Computed values

Task: estimate the SCAN result for tetragonal TiTaAl2 (P4/mmm, tetragonal).
Answer: density of states within about 0.2 eV of the Fermi energy 0.594 states/eV per atom

Task: estimate the PBEsol+D3(BJ) result for cubic Mg3ZnS4 (Pm-3m, cubic).
Answer: bulk modulus B 88 GPa

Q: What does PET-MAD-S 1.6 (machine-learned potential) give for orthorhombic Re2Ag (Cmmm, orthorhombic) (remark: doubtful: it relaxed to a cell whose proportions differ from the given one's by over 8%)?
A: The formation energy from the elements is 0.74 eV per atom.

Task: estimate the PBE0@PBE result for petedunnite (CaZnSi2O6) (C2/c, monoclinic) (sheared by +0.75% between the [100] and [010] axes).
Answer: calculated smallest direct gap 7.264 eV

Task: estimate the r²SCAN result for Ta2AsP (P-6m2) (+3% uniaxial strain along [11-20]).
Answer: V/N 16.8 Å³ per atom

Task: estimate the GGA-PBEsol result for monoclinic Ru3AuAlB7 (Pm, monoclinic) (under biaxial strain of +2% in the (001) plane).
Answer: maximum first-shell bond length around boron 2.260 angstrom and (001) out-of-plane strain -2.587 %

Q: What does PET-OMat-S (machine-learned potential) give for Zr2Ta3 (R-3m)?
A: The elastic modulus C44 is 13.05 GPa.

Task: estimate the GGA-PBEsol result for Mg14CuCoO16 (P4/mmm) (-1.5% biaxial strain in the (001) plane) (remark: doubtful).
Answer: density of states within about 0.4 eV of the Fermi energy 0.215 states/eV per atom and spin polarization ratio near the Fermi energy -50.03 %

Q: What does SevenNet-0 (machine-learned potential) give for tetragonal Ag4HfSe2S2 (P-42_1m, tetragonal)?
A: The formation energy from the elements is -0.50 eV per atom.

Task: estimate the LDA result for an atomically thin sheet of Mo2SSe3 (remark: doubtful).
Answer: electron affinity (EA) 4.28 eV

Task: estimate the SevenNet-l3i5 (machine-learned potential) result for MnVAsSb (P3m1).
Answer: formation energy from the elements -0.14 eV per atom

Q: What does GGA-PBEsol give for orthorhombic HfZr2CN2 (Imm2, orthorhombic)?
A: The V/N is 12.0 Å³ per atom.

Q: What does GFN1-xTB (tight binding) give for pyrite-type ruthenium oxide (P = 3 GPa)?
A: The enthalpy difference with respect to the rutile structure is 73.30 meV/atom.

Task: estimate the GGA-PBEsol result for rhombohedral Sc2InGaSe6 (R3, rhombohedral).
Answer: V/N 23.6 Å³ per atom

Q: What does PBE+U give for monoclinic Fe2SO4 (P2_1/c, monoclinic)?
A: The V/N is 14.0 Å³ per atom.

Q: What does PBEsol0 give for trigonal ScInAl2N4 (P3m1, trigonal) (using the ScGaAl2N4 cell parameters)?
A: The calculated smallest direct gap is 3.697 eV.

Q: What does GGA-PBEsol give for hexagonal CoPd3 (P6_3/mmc, hexagonal) (P = 4 GPa)?
A: The V/N is 13.5 Å³ per atom.

Q: What does SevenNet-l3i5 (machine-learned potential) give for tetragonal V2ZnAl (P4/mmm, tetragonal)?
A: The bulk modulus B is 164 GPa.

Q: What does GGA-PBEsol give for trigonal NbCrCN (P3m1, trigonal)?
A: The density of states within about 0.2 eV of the Fermi energy is 0.229 states/eV per atom and the mean Fermi speed is 2.668 10⁵ m/s.

Task: estimate the HSE06 result for ScAlN2 (P3m1).
Answer: calculated band gap 4.41 eV

Q: What does r²SCAN give for monoclinic Ti2MoIrSi4 (Pm, monoclinic) (-4.5% (001) biaxial strain, out-of-plane dimension fixed)?
A: The calculated band gap is 0.00 eV.

Task: estimate the LAK result for epsilon-silver vanadium oxide (C2/m, monoclinic) (remark: doubtful: it includes the strain energy of another functional's geometry).
Answer: formation energy from the elements -2.26 eV per atom

Q: What does PW91 give for an atomically thin sheet of AgP2BiS6 (remark: doubtful)?
A: The E_vac − E_VBM is 6.26 eV.

Q: What does GGA-PBE give for tetragonal InAlP2 (P-4m2, tetragonal) (+1% strain applied along the [110] axis)?
A: The average strain perpendicular to the loading direction is -0.336 %.

Task: estimate the GGA-PBEsol result for a sheet of TaS2 (+2% biaxial strain in its plane).
Answer: electron work function 5.11 eV

Task: estimate the PET-MAD-S 1.6 (machine-learned potential) result for InGaAl2Sb4 (Amm2).
Answer: min. optical phonon freq. at Γ (imag. as negative) 33.24 cm-1

Task: estimate the GGA-PBEsol result for tetragonal Ca2WTeO8 (I-4, tetragonal) (under biaxial strain of -2% in the (100) plane) (remark: doubtful).
Answer: reciprocal of the direction-averaged inverse hole effective mass 5.222 m₀

Q: What does GGA-PBEsol give for tetragonal GeSi4C5 (I-4, tetragonal) (using the SnSi4C5 cell parameters)?
A: The min. optical phonon freq. at Γ (imag. as negative) is 266.2 cm-1, the one-third of the trace of the high-frequency dielectric tensor is 7.504 and the long-wavelength index of refraction (isotropic average) is 2.739.

Task: estimate the GGA-PBEsol result for an atomically thin sheet of TiHf2S6.
Answer: mean nearest-neighbour distance 2.463 angstrom, out-of-plane distance between the outermost atoms 2.943 angstrom, unit-cell edge length a 3.522 angstrom, unit-cell edge length b 18.27 angstrom and average distance from the Hf site to its 6 nearest neighbors 2.516 angstrom

Task: estimate the PW91 result for rhombohedral thallium bismuth sulfide (TlBiS2) (R-3m, rhombohedral).
Answer: calculated smallest direct gap 0.409 eV
Experiment gives TlBiS2 (R-3m) a band gap of 0.4 eV.

Task: estimate the GGA-PBE result for cubic BaSnSO6 (F-43m, cubic).
Answer: min. optical phonon freq. at Γ (imag. as negative) -140.7 cm-1

Q: What does r²SCAN give for monoclinic In7GaPSb7 (Cm, monoclinic)?
A: The V/N is 33.1 Å³ per atom.